{"formula": "ZrTeS₄", "case": "two-dimensional crystal", "xc": "DFT (PBEsol)", "calculated largest energy gap near the Fermi level [eV]": 1.226, "calculated electronic gap between occupied and empty levels [eV]": 1.226}